Hg1 Sc2 Se2 Te2 [C2], fixed HgGa₂Se₂Te₂ cell | r2SCAN | lowest Γ-point phonon frequency excluding acoustic modes (imaginary reported as negative): 22.64 1/cm
Ba2IrZnN [P4/mmm], -2% uniaxial strain along [110] | r2SCAN | lowest Γ-point phonon frequency excluding acoustic modes (imaginary reported as negative): 23.35 1/cm
Hf2 O7 Sc2 [C2/m] | SevenNet-l3i5 (machine-learned potential) | lowest Γ-point phonon frequency excluding acoustic modes (imaginary reported as negative): 36.46 1/cm
C1 In1 Zr2 [R3̄m] | MACE-MPA-0 (machine-learned potential) | lowest Γ-point phonon frequency excluding acoustic modes (imaginary reported as negative): 82.45 1/cm